Cd3SSeTe in P3m1, No. 156, neutral Te-on-Se antisite defect (TeSe) (site 2 of 2), vs. pure elements, 36 atoms/cell | PBE | formation energy: 0.4 eV